DFT results

When HfRh3Ge2 in P63/mmc, No. 194 is calculated with DFT (r2SCAN), the G-modulus is 76 GPa and the Young's modulus of elasticity is 204 GPa.
When LaLuTe6 in Amm2, No. 38 is calculated with r²SCAN+rVV10, the G-modulus is 24 GPa and the Young's modulus of elasticity is 62 GPa.